First-principles data

Compound & Symmetry & Case & Functional & Remark & Isotropic ⁶⁹Ga hyperfine coupling a [MHz] & Axial ⁶⁹Ga hyperfine coupling b (A∥ = a + 2b) [MHz] \\
\hline
wurtzite GaN & No. 186 & (Cd(Ga) + Ca(Ga)) complex, charge -1, spin 1/2, about Cs symmetry, nucleus: Ga with 4 N at 1.94 to 1.96 Å, 3.34 Å from the atom with the most spin & hybrid DFT (HSE06) & the isotropic part lacks core polarization & -7.41 & 0.47 \\